First-principles data

formula & symmetry & system & functional & remark & result & expt. \\
\hline
Co3Pt2Pd2 & I4/mmm & - & r2SCAN meta-GGA & - & density of states within about 0.2 eV of the Fermi level 0.944 states/eV per atom; spin polarisation near the Fermi level -59.77 %; largest spin moment on one atom 2.064 μB & - \\
ZrSiS & P4/nmm & +1.6% biaxial strain in the (110) plane & DFT (PBEsol) & - & energy relative to the unstrained cell 7.969 meV/atom; mean in-plane stress, positive in tension 4.889 GPa & - \\
hexagonal diamond Si & P63/mmc & - & DFT (PBE) & - & theoretical smallest direct gap 0.980 eV & Si (Fd-3m): smallest direct gap = 3.4 eV (300 K) \\
BaSrGa4Te8 & C2 & -0.75% uniaxial strain along [001] & PET-OMat-S (machine-learned potential) & - & energy relative to the unstrained cell 0.179 meV/atom; uniaxial stress, positive in tension -0.223 GPa & - \\
InGaAlN$_{3}$ & Cm & uniaxial strain ε = +1.2% along [100] & DFT (PBE) & - & lattice constant a 12.38 Å; lattice constant b 3.280 Å; lattice constant c 7.776 Å; density 5.517 g/cm³; mean distance to the nearest neighbour 1.967 Å; shortest distance from Al to its first shell of neighbours 1.902 Å & - \\
gamma-magnesium orthosilicate & - & - & MS2 & - & electron effective mass 0.38 electron masses & - \\
fcc cobalt & - & - & DFT (PBEsol) & doubtful & density 9.409 g/cm³ & density = 8.8 g/cm³ (fcc, 298 K) \\
thortveitite (scandium disilicate) & C2/m & - & DFT (PBE) & - & mean distance from the Sc site to its 6 nearest neighbours 2.139 Å & - \\
SrCoSn$_{2}$O$_{6}$ & C2/c & - & PBE+U & - & magnetic moment 0.30 μB per atom & - \\
Pb$_{2}$MgF$_{6}$ & I4/mmm & - & r²SCAN+rVV10 & - & theoretical band gap 5.23 eV & - \\
TiHfC2 & R-3m & - & DFT (PBEsol) & - & density of states within about 0.2 eV of the Fermi level 0.150 states/eV per atom; mean Fermi velocity 5.716 10⁵ m/s; Drude plasma energy (mean over directions) 3.622 eV; Drude plasma energy (in the basal plane) 3.542 eV; Drude plasma energy (along c) 3.776 eV; resistivity times mean free path, ρλ (mean over directions) 24.34 10⁻¹⁶ Ω m² & - \\
SrCaRu$_{2}$O$_{6}$ & I-42m & - & SCAN & doubtful: it includes the strain energy of another functional's geometry & formation energy -2.03 eV per atom & - \\